Crystal; Space group; System; Functional; Result
Sn3ZrS8; -; nanosheet, εyy = +1.5%, other strain components zero, y in-plane and ⊥ shortest lattice vector; PBE; me* 0.39 m₀
CsH2SbO4; P21; -1.5% biaxial strain in the (001) plane; HSE06@PBE; computed direct gap Eg,dir 4.604 eV
ε-iron monosilicide; P213; uniaxially strained by -4.5% along [111]; vdW-DF2; V/N 11.4 Å³/atom
SnSi7; R3; (11-20) plane strained biaxially by -1.5%; PBEsol; "c-axis lattice parameter 5.614 Å; mass density 3.488 g/cm3; mean nearest-neighbour (NN) spacing 2.367 Å; smallest first-neighbour distance of silicon 2.322 Å; longest Si–neighbour distance in the first coordination sphere 2.573 Å; strain component in the direction normal to (11-20) 0.780 %"